Calculated properties

lithium chloride (R-3m), neutral copper interstitial (Cu_i), 32-atom simulation cell, +1% equibiaxial strain parallel to (111) by DFT-PBEsol -> maximum change in position of a host atom 0.328 angstrom